crystal & symmetry & system & functional & d(Zn–S) of the most stretched bond at shear strain γ = 0% [Å] & d(Zn–S) of the most stretched bond at shear strain γ = 1.4% [Å] & d(Zn–S) of the most stretched bond at shear strain γ = 3.5% [Å] & d(Zn–S) of the most stretched bond at shear strain γ = 7% [Å] & d(Zn–S) of the most stretched bond at shear strain γ = 10.5% [Å] & d(Zn–S) of the most stretched bond at shear strain γ = 14% [Å] \\
\hline
ZnS (zinc sulfide) & P6₃mc, #186 & wurtzite-type, sheared along [11̄00] on (0001) with the remaining stresses relaxed to zero & r2SCAN & 2.338 & 2.339 & 2.340 & 2.343 & 2.351 & 2.361 \\